We ran HISS on ZrTiAs2 in P6_3mc and found that its N(E) within ~0.4 eV of EF is 0.323 states/eV per atom. When Ni substituting for Cu (NiCu) (2-fold site) in copper antimony disulphide in P-1 (1 out of 8) is calculated with r²SCAN+rVV10, the energy of substitution is 0.0 eV. When HfNbN2 in Pbcm is calculated with vdW-DF, the N(E) within ~0.4 eV of EF is 0.311 states/eV per atom. We ran HISS on GeSi3 in Pmmn and found that its calculated Eg is 1.4 eV. We ran MGGAC on LiNbO3-type magnesium titanium trioxide in R3c and found that its calculated maximum gap around the Fermi energy is 4.144 eV and its calculated occupied-unoccupied gap is 4.144 eV. Experiment gives MgTiO3 (geikielite, R-3) a band gap of 3.7 eV. We ran hybrid DFT (HSE06) on MgSnP in R-3m (remark: doubtful) and found that its calculated Eg is 0.2 eV. When TaCo2Ni in R-3m is calculated with PBEsol+DMFT, the calculated Eg is 0.0 eV. When Mo substituting for Ni (MoNi) in nickel tantalate in P4_2/mnm (1 out of 4) is calculated with DFT (PBEsol), the energy of substitution is -0.9 eV. We ran DFT (r2SCAN) on a slab cut parallel to the (001) plane of SrPd4Bi2 (approximately 11 Å thick, indexed in the ordered unit cell, with As on the outermost Bi sites) and found that its workfunction is 3.8 eV. When the (11-20) surface of In3AlAs4 in P3m1 (10.5 Å film) is calculated with DFT-LDA, the EA is 4.3 eV. When HfZrS4 in C2/m is calculated with HSE06+D3, the calculated min. direct gap is 1.890 eV. We ran PBEsol+DMFT on Zn substituting for Cu (site 1 of 3) in Cu3Mo2O9 in P-1 (1 in 6) and found that its highest long-lived on-site d-electron moment in the paramagnetic (PM) phase is 0.839 μ_B and its highest instantaneous on-site magnetic moment of the d electrons is 0.942 μ_B.